First-principles data

gaseous AlH(OMe)2 (name: hydridodimethoxoaluminium) was studied in binary-encounter-Bethe (BEB) theory on Hartree-Fock orbitals with an ωB97M-V threshold (remark: not checked against measurements), where its k<sub>iz</sub> (Maxwellian, T<sub>e</sub> = 2 eV) equals 1.6e-16 m³/s, its k<sub>iz</sub> (Maxwellian, T<sub>e</sub> = 3 eV) equals 1.6e-15 m³/s, its k<sub>iz</sub> (Maxwellian, T<sub>e</sub> = 5 eV) equals 1.2e-14 m³/s and its k<sub>iz</sub> (Maxwellian, T<sub>e</sub> = 10 eV) equals 7e-14 m³/s.
Within binary-encounter-Bethe (BEB) theory on Hartree-Fock orbitals with an ωB97M-V threshold, gaseous ZnMeI (name: iodo(methyl)zinc) (remark: not checked against measurements) is found to have a k<sub>iz</sub> (Maxwellian, T<sub>e</sub> = 2 eV) of 6.2e-16 m³/s, a k<sub>iz</sub> (Maxwellian, T<sub>e</sub> = 3 eV) of 4.2e-15 m³/s, a k<sub>iz</sub> (Maxwellian, T<sub>e</sub> = 5 eV) of 2.3e-14 m³/s and a k<sub>iz</sub> (Maxwellian, T<sub>e</sub> = 10 eV) of 9.8e-14 m³/s.
Within binary-encounter-Bethe (BEB) theory on Hartree-Fock orbitals with an ωB97M-V threshold, gaseous TaBr5 (name: tantalum pentabromide) (remark: not checked against measurements; Hartree-Fock's electronic state may differ from DFT's) is found to have a k<sub>iz</sub> (Maxwellian, T<sub>e</sub> = 2 eV) of 5.8e-16 m³/s, a k<sub>iz</sub> (Maxwellian, T<sub>e</sub> = 3 eV) of 5.2e-15 m³/s, a k<sub>iz</sub> (Maxwellian, T<sub>e</sub> = 5 eV) of 3.5e-14 m³/s and a k<sub>iz</sub> (Maxwellian, T<sub>e</sub> = 10 eV) of 1.7e-13 m³/s.
gaseous SnMe3(OMe) (name: methoxotrimethyltin) was studied in binary-encounter-Bethe (BEB) theory on Hartree-Fock orbitals with an ωB97M-V threshold (remark: not checked against measurements), where its k<sub>iz</sub> (Maxwellian, T<sub>e</sub> = 2 eV) equals 3.7e-16 m³/s, its k<sub>iz</sub> (Maxwellian, T<sub>e</sub> = 3 eV) equals 3e-15 m³/s, its k<sub>iz</sub> (Maxwellian, T<sub>e</sub> = 5 eV) equals 2.1e-14 m³/s and its k<sub>iz</sub> (Maxwellian, T<sub>e</sub> = 10 eV) equals 1.1e-13 m³/s.
Within binary-encounter-Bethe (BEB) theory on Hartree-Fock orbitals with an ωB97M-V threshold, gaseous SiMeCl3 (name: trichloro(methyl)silane) (remark: not checked against measurements) is found to have a k<sub>iz</sub> (Maxwellian, T<sub>e</sub> = 2 eV) of 1.8e-16 m³/s, a k<sub>iz</sub> (Maxwellian, T<sub>e</sub> = 3 eV) of 2e-15 m³/s, a k<sub>iz</sub> (Maxwellian, T<sub>e</sub> = 5 eV) of 1.6e-14 m³/s and a k<sub>iz</sub> (Maxwellian, T<sub>e</sub> = 10 eV) of 9.4e-14 m³/s.
gaseous IrF4 (name: iridium tetrafluoride) was studied in binary-encounter-Bethe (BEB) theory on Hartree-Fock orbitals with an ωB97M-V threshold (remark: not checked against measurements; Hartree-Fock's electronic state may differ from DFT's), where its k<sub>iz</sub> (Maxwellian, T<sub>e</sub> = 2 eV) equals 1.3e-17 m³/s, its k<sub>iz</sub> (Maxwellian, T<sub>e</sub> = 3 eV) equals 2.2e-16 m³/s, its k<sub>iz</sub> (Maxwellian, T<sub>e</sub> = 5 eV) equals 2.9e-15 m³/s and its k<sub>iz</sub> (Maxwellian, T<sub>e</sub> = 10 eV) equals 2.7e-14 m³/s.
gaseous Ru(PF3)3 (name: tris(trifluorophosphine)ruthenium) was studied in binary-encounter-Bethe (BEB) theory on Hartree-Fock orbitals with an ωB97M-V threshold (remark: not checked against measurements; Hartree-Fock's electronic state may differ from DFT's; a ground state's spin is unsure), where its k<sub>iz</sub> (Maxwellian, T<sub>e</sub> = 2 eV) equals 3.9e-16 m³/s, its k<sub>iz</sub> (Maxwellian, T<sub>e</sub> = 3 eV) equals 2.7e-15 m³/s, its k<sub>iz</sub> (Maxwellian, T<sub>e</sub> = 5 eV) equals 1.7e-14 m³/s and its k<sub>iz</sub> (Maxwellian, T<sub>e</sub> = 10 eV) equals 9.7e-14 m³/s.
gaseous BH (name: boron monohydride) was studied in binary-encounter-Bethe (BEB) theory on Hartree-Fock orbitals with an ωB97M-V threshold (remark: not checked against measurements), where its k<sub>iz</sub> (Maxwellian, T<sub>e</sub> = 2 eV) equals 1.7e-16 m³/s, its k<sub>iz</sub> (Maxwellian, T<sub>e</sub> = 3 eV) equals 1.1e-15 m³/s, its k<sub>iz</sub> (Maxwellian, T<sub>e</sub> = 5 eV) equals 6e-15 m³/s and its k<sub>iz</sub> (Maxwellian, T<sub>e</sub> = 10 eV) equals 2.6e-14 m³/s.
Within binary-encounter-Bethe (BEB) theory on Hartree-Fock orbitals with an ωB97M-V threshold, gaseous P2 (name: diphosphorus) (remark: not checked against measurements) is found to have a k<sub>iz</sub> (Maxwellian, T<sub>e</sub> = 2 eV) of 3.5e-16 m³/s, a k<sub>iz</sub> (Maxwellian, T<sub>e</sub> = 3 eV) of 2.6e-15 m³/s, a k<sub>iz</sub> (Maxwellian, T<sub>e</sub> = 5 eV) of 1.5e-14 m³/s and a k<sub>iz</sub> (Maxwellian, T<sub>e</sub> = 10 eV) of 6.7e-14 m³/s.
Within binary-encounter-Bethe (BEB) theory on Hartree-Fock orbitals with an ωB97M-V threshold, gaseous GaClBr (name: bromochlorogallium) (remark: not checked against measurements) is found to have a k<sub>iz</sub> (Maxwellian, T<sub>e</sub> = 2 eV) of 2.9e-16 m³/s, a k<sub>iz</sub> (Maxwellian, T<sub>e</sub> = 3 eV) of 2.4e-15 m³/s, a k<sub>iz</sub> (Maxwellian, T<sub>e</sub> = 5 eV) of 1.5e-14 m³/s and a k<sub>iz</sub> (Maxwellian, T<sub>e</sub> = 10 eV) of 7.6e-14 m³/s.
Within binary-encounter-Bethe (BEB) theory on Hartree-Fock orbitals with an ωB97M-V threshold, gaseous Hf(SiMe3)Cl3 (name: trichloro(trimethylsilyl)hafnium) (remark: not checked against measurements; Hartree-Fock's electronic state may differ from DFT's) is found to have a k<sub>iz</sub> (Maxwellian, T<sub>e</sub> = 2 eV) of 5.6e-16 m³/s, a k<sub>iz</sub> (Maxwellian, T<sub>e</sub> = 3 eV) of 4.6e-15 m³/s, a k<sub>iz</sub> (Maxwellian, T<sub>e</sub> = 5 eV) of 3.1e-14 m³/s and a k<sub>iz</sub> (Maxwellian, T<sub>e</sub> = 10 eV) of 1.7e-13 m³/s.
gaseous OsS2 (name: osmium disulfide) was studied in binary-encounter-Bethe (BEB) theory on Hartree-Fock orbitals with an ωB97M-V threshold (remark: not checked against measurements; its ionization threshold is unsure; Hartree-Fock's electronic state may differ from DFT's), where its k<sub>iz</sub> (Maxwellian, T<sub>e</sub> = 2 eV) equals 5.5e-16 m³/s, its k<sub>iz</sub> (Maxwellian, T<sub>e</sub> = 3 eV) equals 3.9e-15 m³/s, its k<sub>iz</sub> (Maxwellian, T<sub>e</sub> = 5 eV) equals 2.2e-14 m³/s and its k<sub>iz</sub> (Maxwellian, T<sub>e</sub> = 10 eV) equals 9.9e-14 m³/s.
gaseous GeF3(NH2) (name: aminotrifluorogermane) was studied in binary-encounter-Bethe (BEB) theory on Hartree-Fock orbitals with an ωB97M-V threshold (remark: not checked against measurements), where its k<sub>iz</sub> (Maxwellian, T<sub>e</sub> = 2 eV) equals 3.6e-17 m³/s, its k<sub>iz</sub> (Maxwellian, T<sub>e</sub> = 3 eV) equals 4.3e-16 m³/s, its k<sub>iz</sub> (Maxwellian, T<sub>e</sub> = 5 eV) equals 4.1e-15 m³/s and its k<sub>iz</sub> (Maxwellian, T<sub>e</sub> = 10 eV) equals 3.1e-14 m³/s.
gaseous Ta(NtBu)(NH2)3 (name: triamido(tert-butylimido)tantalum) was studied in binary-encounter-Bethe (BEB) theory on Hartree-Fock orbitals with an ωB97M-V threshold (remark: not checked against measurements; Hartree-Fock's electronic state may differ from DFT's), where its k<sub>iz</sub> (Maxwellian, T<sub>e</sub> = 2 eV) equals 8.6e-16 m³/s, its k<sub>iz</sub> (Maxwellian, T<sub>e</sub> = 3 eV) equals 5.9e-15 m³/s, its k<sub>iz</sub> (Maxwellian, T<sub>e</sub> = 5 eV) equals 3.5e-14 m³/s and its k<sub>iz</sub> (Maxwellian, T<sub>e</sub> = 10 eV) equals 1.8e-13 m³/s.
Within binary-encounter-Bethe (BEB) theory on Hartree-Fock orbitals with an ωB97M-V threshold, gaseous PMe2Ph (name: dimethyl(phenyl)phosphine) (remark: not checked against measurements) is found to have a k<sub>iz</sub> (Maxwellian, T<sub>e</sub> = 2 eV) of 9.2e-16 m³/s, a k<sub>iz</sub> (Maxwellian, T<sub>e</sub> = 3 eV) of 5.9e-15 m³/s, a k<sub>iz</sub> (Maxwellian, T<sub>e</sub> = 5 eV) of 3.3e-14 m³/s and a k<sub>iz</sub> (Maxwellian, T<sub>e</sub> = 10 eV) of 1.6e-13 m³/s.
gaseous WO2H2 (name: dihydridodioxotungsten) was studied in binary-encounter-Bethe (BEB) theory on Hartree-Fock orbitals with an ωB97M-V threshold (remark: not checked against measurements; Hartree-Fock's electronic state may differ from DFT's), where its k<sub>iz</sub> (Maxwellian, T<sub>e</sub> = 2 eV) equals 5.8e-17 m³/s, its k<sub>iz</sub> (Maxwellian, T<sub>e</sub> = 3 eV) equals 7.1e-16 m³/s, its k<sub>iz</sub> (Maxwellian, T<sub>e</sub> = 5 eV) equals 6.4e-15 m³/s and its k<sub>iz</sub> (Maxwellian, T<sub>e</sub> = 10 eV) equals 4.1e-14 m³/s.
gaseous Me2S2 (name: dimethyl disulfide) was studied in binary-encounter-Bethe (BEB) theory on Hartree-Fock orbitals with an ωB97M-V threshold (remark: not checked against measurements), where its k<sub>iz</sub> (Maxwellian, T<sub>e</sub> = 2 eV) equals 5.4e-16 m³/s, its k<sub>iz</sub> (Maxwellian, T<sub>e</sub> = 3 eV) equals 3.7e-15 m³/s, its k<sub>iz</sub> (Maxwellian, T<sub>e</sub> = 5 eV) equals 2.1e-14 m³/s and its k<sub>iz</sub> (Maxwellian, T<sub>e</sub> = 10 eV) equals 1e-13 m³/s.
Within binary-encounter-Bethe (BEB) theory on Hartree-Fock orbitals with an ωB97M-V threshold, gaseous InCl2(OH2) (name: aquadichloroindium) (remark: not checked against measurements) is found to have a k<sub>iz</sub> (Maxwellian, T<sub>e</sub> = 2 eV) of 3.5e-16 m³/s, a k<sub>iz</sub> (Maxwellian, T<sub>e</sub> = 3 eV) of 2.7e-15 m³/s, a k<sub>iz</sub> (Maxwellian, T<sub>e</sub> = 5 eV) of 1.7e-14 m³/s and a k<sub>iz</sub> (Maxwellian, T<sub>e</sub> = 10 eV) of 8.7e-14 m³/s.
gaseous CoH(CO)3 (name: tricarbonylhydridocobalt) was studied in binary-encounter-Bethe (BEB) theory on Hartree-Fock orbitals with an ωB97M-V threshold (remark: not checked against measurements; its ionization threshold is unsure; Hartree-Fock's electronic state may differ from DFT's), where its k<sub>iz</sub> (Maxwellian, T<sub>e</sub> = 2 eV) equals 4.4e-16 m³/s, its k<sub>iz</sub> (Maxwellian, T<sub>e</sub> = 3 eV) equals 2.4e-15 m³/s, its k<sub>iz</sub> (Maxwellian, T<sub>e</sub> = 5 eV) equals 1.2e-14 m³/s and its k<sub>iz</sub> (Maxwellian, T<sub>e</sub> = 10 eV) equals 6.4e-14 m³/s.
Within binary-encounter-Bethe (BEB) theory on Hartree-Fock orbitals with an ωB97M-V threshold, gaseous Nb(NtBu)(OH)2 (name: (tert-butylimido)dihydroxoniobium) (remark: not checked against measurements; Hartree-Fock's electronic state may differ from DFT's) is found to have a k<sub>iz</sub> (Maxwellian, T<sub>e</sub> = 2 eV) of 6.6e-16 m³/s, a k<sub>iz</sub> (Maxwellian, T<sub>e</sub> = 3 eV) of 4.3e-15 m³/s, a k<sub>iz</sub> (Maxwellian, T<sub>e</sub> = 5 eV) of 2.6e-14 m³/s and a k<sub>iz</sub> (Maxwellian, T<sub>e</sub> = 10 eV) of 1.3e-13 m³/s.
Within binary-encounter-Bethe (BEB) theory on Hartree-Fock orbitals with an ωB97M-V threshold, gaseous Ga(NMe3) (name: (trimethylamine)gallium) (remark: not checked against measurements) is found to have a k<sub>iz</sub> (Maxwellian, T<sub>e</sub> = 2 eV) of 4.7e-15 m³/s, a k<sub>iz</sub> (Maxwellian, T<sub>e</sub> = 3 eV) of 1.5e-14 m³/s, a k<sub>iz</sub> (Maxwellian, T<sub>e</sub> = 5 eV) of 4.5e-14 m³/s and a k<sub>iz</sub> (Maxwellian, T<sub>e</sub> = 10 eV) of 1.4e-13 m³/s.
gaseous RuHF2 (name: difluorohydridoruthenium) was studied in binary-encounter-Bethe (BEB) theory on Hartree-Fock orbitals with an ωB97M-V threshold (remark: not checked against measurements; Hartree-Fock's electronic state may differ from DFT's), where its k<sub>iz</sub> (Maxwellian, T<sub>e</sub> = 2 eV) equals 4.5e-17 m³/s, its k<sub>iz</sub> (Maxwellian, T<sub>e</sub> = 3 eV) equals 5.2e-16 m³/s, its k<sub>iz</sub> (Maxwellian, T<sub>e</sub> = 5 eV) equals 4.7e-15 m³/s and its k<sub>iz</sub> (Maxwellian, T<sub>e</sub> = 10 eV) equals 3.2e-14 m³/s.
Within binary-encounter-Bethe (BEB) theory on Hartree-Fock orbitals with an ωB97M-V threshold, gaseous SiOCl (name: chlorooxosilicon) (remark: not checked against measurements) is found to have a k<sub>iz</sub> (Maxwellian, T<sub>e</sub> = 2 eV) of 1e-16 m³/s, a k<sub>iz</sub> (Maxwellian, T<sub>e</sub> = 3 eV) of 1e-15 m³/s, a k<sub>iz</sub> (Maxwellian, T<sub>e</sub> = 5 eV) of 7.8e-15 m³/s and a k<sub>iz</sub> (Maxwellian, T<sub>e</sub> = 10 eV) of 4.5e-14 m³/s.
Within binary-encounter-Bethe (BEB) theory on Hartree-Fock orbitals with an ωB97M-V threshold, gaseous BFCl2 (name: dichlorofluoroborane) (remark: not checked against measurements) is found to have a k<sub>iz</sub> (Maxwellian, T<sub>e</sub> = 2 eV) of 7.2e-17 m³/s, a k<sub>iz</sub> (Maxwellian, T<sub>e</sub> = 3 eV) of 8.7e-16 m³/s, a k<sub>iz</sub> (Maxwellian, T<sub>e</sub> = 5 eV) of 7.5e-15 m³/s and a k<sub>iz</sub> (Maxwellian, T<sub>e</sub> = 10 eV) of 4.7e-14 m³/s.
Within binary-encounter-Bethe (BEB) theory on Hartree-Fock orbitals with an ωB97M-V threshold, gaseous In(OH)2 (name: dihydroxoindium) (remark: not checked against measurements) is found to have a k<sub>iz</sub> (Maxwellian, T<sub>e</sub> = 2 eV) of 2e-16 m³/s, a k<sub>iz</sub> (Maxwellian, T<sub>e</sub> = 3 eV) of 1.4e-15 m³/s, a k<sub>iz</sub> (Maxwellian, T<sub>e</sub> = 5 eV) of 8.9e-15 m³/s and a k<sub>iz</sub> (Maxwellian, T<sub>e</sub> = 10 eV) of 4.6e-14 m³/s.
Within binary-encounter-Bethe (BEB) theory on Hartree-Fock orbitals with an ωB97M-V threshold, gaseous Sn(OH)(Me-amd) (name: (N,N'-dimethylacetamidinato)(hydroxo)tin) (remark: not checked against measurements) is found to have a k<sub>iz</sub> (Maxwellian, T<sub>e</sub> = 2 eV) of 8.7e-16 m³/s, a k<sub>iz</sub> (Maxwellian, T<sub>e</sub> = 3 eV) of 5.3e-15 m³/s, a k<sub>iz</sub> (Maxwellian, T<sub>e</sub> = 5 eV) of 2.9e-14 m³/s and a k<sub>iz</sub> (Maxwellian, T<sub>e</sub> = 10 eV) of 1.4e-13 m³/s.
Within binary-encounter-Bethe (BEB) theory on Hartree-Fock orbitals with an ωB97M-V threshold, gaseous Ni(dmamp)2 (name: bis(1-dimethylamino-2-methyl-2-propoxo)nickel) (remark: not checked against measurements; Hartree-Fock's electronic state may differ from DFT's) is found to have a k<sub>iz</sub> (Maxwellian, T<sub>e</sub> = 2 eV) of 1e-15 m³/s, a k<sub>iz</sub> (Maxwellian, T<sub>e</sub> = 3 eV) of 6.8e-15 m³/s, a k<sub>iz</sub> (Maxwellian, T<sub>e</sub> = 5 eV) of 4.3e-14 m³/s and a k<sub>iz</sub> (Maxwellian, T<sub>e</sub> = 10 eV) of 2.4e-13 m³/s.
gaseous SeO(OH) (name: hydroxooxoselenium) was studied in binary-encounter-Bethe (BEB) theory on Hartree-Fock orbitals with an ωB97M-V threshold (remark: not checked against measurements), where its k<sub>iz</sub> (Maxwellian, T<sub>e</sub> = 2 eV) equals 1.3e-16 m³/s, its k<sub>iz</sub> (Maxwellian, T<sub>e</sub> = 3 eV) equals 1e-15 m³/s, its k<sub>iz</sub> (Maxwellian, T<sub>e</sub> = 5 eV) equals 6.8e-15 m³/s and its k<sub>iz</sub> (Maxwellian, T<sub>e</sub> = 10 eV) equals 3.8e-14 m³/s.
gaseous BH3(CO) (name: carbonyltrihydridoboron) was studied in binary-encounter-Bethe (BEB) theory on Hartree-Fock orbitals with an ωB97M-V threshold (remark: not checked against measurements), where its k<sub>iz</sub> (Maxwellian, T<sub>e</sub> = 2 eV) equals 6.9e-17 m³/s, its k<sub>iz</sub> (Maxwellian, T<sub>e</sub> = 3 eV) equals 7.5e-16 m³/s, its k<sub>iz</sub> (Maxwellian, T<sub>e</sub> = 5 eV) equals 5.9e-15 m³/s and its k<sub>iz</sub> (Maxwellian, T<sub>e</sub> = 10 eV) equals 3.5e-14 m³/s.
Within binary-encounter-Bethe (BEB) theory on Hartree-Fock orbitals with an ωB97M-V threshold, gaseous SiMe2 (name: dimethylsilicon) (remark: not checked against measurements) is found to have a k<sub>iz</sub> (Maxwellian, T<sub>e</sub> = 2 eV) of 6.2e-16 m³/s, a k<sub>iz</sub> (Maxwellian, T<sub>e</sub> = 3 eV) of 3.6e-15 m³/s, a k<sub>iz</sub> (Maxwellian, T<sub>e</sub> = 5 eV) of 1.8e-14 m³/s and a k<sub>iz</sub> (Maxwellian, T<sub>e</sub> = 10 eV) of 8e-14 m³/s.
gaseous IrH(CO) (name: carbonylhydridoiridium) was studied in binary-encounter-Bethe (BEB) theory on Hartree-Fock orbitals with an ωB97M-V threshold (remark: not checked against measurements; Hartree-Fock's electronic state may differ from DFT's), where its k<sub>iz</sub> (Maxwellian, T<sub>e</sub> = 2 eV) equals 5e-16 m³/s, its k<sub>iz</sub> (Maxwellian, T<sub>e</sub> = 3 eV) equals 3.2e-15 m³/s, its k<sub>iz</sub> (Maxwellian, T<sub>e</sub> = 5 eV) equals 1.7e-14 m³/s and its k<sub>iz</sub> (Maxwellian, T<sub>e</sub> = 10 eV) equals 7.6e-14 m³/s.
Within binary-encounter-Bethe (BEB) theory on Hartree-Fock orbitals with an ωB97M-V threshold, gaseous Cu(acac)(N2) (name: (acetylacetonato)(dinitrogen)copper) (remark: not checked against measurements; Hartree-Fock's electronic state may differ from DFT's) is found to have a k<sub>iz</sub> (Maxwellian, T<sub>e</sub> = 2 eV) of 4.8e-16 m³/s, a k<sub>iz</sub> (Maxwellian, T<sub>e</sub> = 3 eV) of 3.2e-15 m³/s, a k<sub>iz</sub> (Maxwellian, T<sub>e</sub> = 5 eV) of 2e-14 m³/s and a k<sub>iz</sub> (Maxwellian, T<sub>e</sub> = 10 eV) of 1.1e-13 m³/s.